Calculated properties

Within B3LYP-D4/C-PCM with 12 explicit outer waters, aqueous [Zn(HO2)(H2O)5]⁺ (octahedral, singlet, ligand bound by 1 O, protonated at O; ligand, in any protonation state: peroxide) is found to have a ⟨r(Zn–O_lig)⟩ of 2.069 Å, a mean bond length ⟨Zn–Ow⟩ of 2.158 Å, a total number of HBs donated to the outer solvating waters of 10 and a number of solute–outer water hydrogen bonds with the solute as acceptor of 5.